First-principles data

At the DFT (PBE) level, CaCO3 in P321 shows a calculated least direct gap of 5.24 eV.